{"compound": "hydroxylated monoclinic HfO2(001), with 7.6 bridging OH per nm²", "system": "reaction O-H* + Si2Cl6 → O-Si(SiCl3)Cl2* + HCl (first ligand exchange; SiCl3 = trichlorosilyl), 1.06 nm² cell", "method": "r²SCAN+rVV10", "zero-point correction to the activation barrier (from the adsorbed state) [eV]": -0.02, "zero-point correction to the transition-state energy (relative to the separated reactants) [eV]": 0.02, "zero-point correction to the adsorption energy before reaction [eV]": 0.04}